DFT results

InO4Rb2Tl (P2/m, No. 10), ε_biax = +2% in the (010) plane, all other strains zero / PBEsol / energy relative to the unstrained cell 7.403 meV/atom / mean in-plane stress, positive in tension 3.517 GPa
D03 triiron silicide / HSE06 (remark: doubtful: the run may have ended in a false, metastable or unconverged electronic or spin state) / largest spin moment on one atom 2.985 μB; vs measured: ordered moment 2.3 μB (DO3, for Fe, B site, neutron diffraction)
Ag3Pt (P4/mmm, No. 123) / EAM (force field) / volume 16 Å³ per atom
AsLuOZn (R-3m, No. 166) / r2SCAN / volume 17 Å³ per atom
Mo2SSe2Te (Pm, No. 6), ε_biax = +2% in the (001) plane, all other strains zero / rVV10 / energy relative to the unstrained cell 10.26 meV/atom / mean in-plane stress, positive in tension 3.590 GPa
stannite copper cadmium tin selenide, biaxially strained by -2.4% in the (100) plane / PBEsol / energy relative to the unstrained cell 5.309 meV/atom / mean in-plane stress, positive in tension -1.501 GPa
AlAsGaSb (R3m, No. 160), biaxially strained by -2% in the (0001) plane / N12-SX / calculated band gap 0.3 eV
Ba2H2S (P-3m1, No. 164) / PET-OMAD-S (machine-learned potential) / lowest optical phonon at the zone centre (negative if imaginary) 69.62 cm⁻¹
Sb4Sc7Zr (I-42m, No. 121) / PBEsol / volume 22 Å³ per atom
silicon carbide (P3m1, No. 156), -3% uniaxial deformation along [11-20] / HSE06 / calculated band gap 2.3 eV; vs measured: unstrained SiC (4H, P63mc): band gap 3.2 eV (298 K)
Al2O6ScY (R-3, No. 148) / r2SCAN / static dielectric constant 15
CaSiN2 (I-42d) / HSE06 / lattice constant a 5.219 Å / lattice constant c 7.034 Å / density 3.334 g/cm³ / mean distance to the nearest neighbour 1.918 Å